- Si(001)-2×1 with all other surface sites capped by H, band of the rock of GeH3 bonded to Ge (2 modes per cell) at the reacting site after the step Ge2H6(g) → Ge2H5* + H* (at the two atoms of one dimer (bare Si and bare Ge)), 2.4 nm² cell: rev-vdW-DF2 (remark: not checked against measurements; the product may have lower forms) infrared intensity per cell for polarization perpendicular to the surface 7.3 km/mol